compound, system, functional, remark, quadrupole coupling C_Q of ⁶⁷Zn [MHz]
"amorphous mixed oxide of indium, gallium and zinc in the atomic proportions 1:1:4", "Zn atom (bonded to 4 O; 2.59 Å from the defect) at interstitial H (charge +1; as a hydroxyl; nearest metals Zn at 2.4 Å, Zn at 2.4 Å, Zn at 2.4 Å, Zn at 2.6 Å and In at 2.7 Å)", LAK on r²SCAN geometries, such values missed their lab check; a learned potential made the glass; includes a lasting rearrangement of the glass, 26.8